DFT results

1. Ag3Sb [P-6m2], +1% equibiaxial strain in (0001): PBEsol energy relative to the unstrained cell 1.204 meV/atom, mean in-plane stress, positive in tension 1.083 GPa